Simulation summary

crystal	symmetry	case	method	density of states within about 0.4 eV of the Fermi level [states/eV per atom]
Zr2InAl	P4/mmm	-	DFT-PBEsol	0.671
monoclinic cobalt chromium phosphide (CoCrP2)	P2_1/m	Fe incorporated on the Co sublattice (Fe_Co), x_Fe = 25%	DFT (LDA)	0.747
tetragonal strontium silver gallium germanide (SrAg2GaGe)	I4mm	Cu incorporated on the Ag sublattice (Cu_Ag), 1 in every 10 substituted	DFT-r2SCAN	0.378
triclinic ordered Ge0.4Si0.6C	P1	Ga incorporated on the Ge sublattice (Ga_Ge) (next to 1 C), 1 in every 8 substituted	vdW-DF3-opt2	0.087